{"formula": "AlI3* → AlI2* + I* step on Al/Ni-terminated NiAl(110) carrying 1.2 preadsorbed 1,4-diisopropyl-1,4-diazabutadiene (iPr-dad) ligands per nm²", "case": "1.64 nm² cell, iPr-dad: 1,4-diisopropyl-1,4-diazabutadiene", "xc": "harmonic transition-state theory on r2SCAN+rVV10//rev-vdW-DF2", "remark": "the same calculation in rev-vdW-DF2 missed its lab check on clean surfaces' barriers; an adsorbed state may be short-lived; an earlier saddle may be higher; may be too fast, as any rise to the separated fragments isn't counted", "decadic logarithm of the forward rate coefficient in s⁻¹ at 200 °C": 12.0, "decadic logarithm of the forward rate coefficient in s⁻¹ at 300 °C": 12.0, "decadic logarithm of the forward rate coefficient in s⁻¹ at 400 °C": 12.1}
{"formula": "reaction Ru(CH2CHCHCH2)(PhEt)* → Ru(CH2CHCCH2)(PhEt)* + H* on Ru(10-15) precovered with 5.9 NH per nm²", "case": "1.69 nm² cell, PhEt: ethylbenzene", "xc": "harmonic transition-state theory on r2SCAN+rVV10//rev-vdW-DF2", "remark": "the same calculation in rev-vdW-DF2 missed its lab check on clean surfaces' barriers; the layer rearranges into a higher form than its reference, and a lower one may exist; the search may have missed a lower arrangement of the layer; may be too fast, as any rise to the separated fragments isn't counted", "decadic logarithm of the forward rate coefficient in s⁻¹ at 200 °C": -3.2, "decadic logarithm of the forward rate coefficient in s⁻¹ at 300 °C": -0.2, "decadic logarithm of the forward rate coefficient in s⁻¹ at 400 °C": 1.9, "log10 γ (reaction probability per gas-phase collision with the surface, no blocking by the layer, 300 °C)": 0.0}
{"formula": "H transfer from adsorbed Si3H8 to the surface, leaving adsorbed SiH3SiH2SiH2, on Si-terminated C54-TiSi2(111) already bearing 10.3 CH3 per square nanometer", "case": "1.36 nm² cell", "xc": "harmonic transition-state theory on RPBE//rev-vdW-DF2", "remark": "the surface itself rearranges; it may split as it lands; the layer has a lower arrangement that the search missed; the layer rearranges into a lower form than its reference; may include a further rebuilding of the surface; the barrier may be too low, as DFT didn't follow the whole path; the reactant is unbound in this method, so this means little", "decadic logarithm of the forward rate coefficient in s⁻¹ at 200 °C": -10.1, "decadic logarithm of the forward rate coefficient in s⁻¹ at 300 °C": -6.3, "decadic logarithm of the forward rate coefficient in s⁻¹ at 400 °C": -3.6}
{"formula": "C–H bond cleavage in adsorbed cyclopentadienyl to give cyclo[CCHCHCHCH]* + H* on Al/Ru-terminated RuAl(110)", "xc": "harmonic transition-state theory on r2SCAN+rVV10//rev-vdW-DF2", "remark": "the same calculation in rev-vdW-DF2 missed its lab check on barriers; the slab's lower magnetic state isn't used", "decadic logarithm of the forward rate coefficient in s⁻¹ at 200 °C": 8.8, "decadic logarithm of the forward rate coefficient in s⁻¹ at 300 °C": 9.5, "decadic logarithm of the forward rate coefficient in s⁻¹ at 400 °C": 10.1, "log10 of the reverse reaction rate per site in s⁻¹ at unit coverages and 300 °C": 7.6}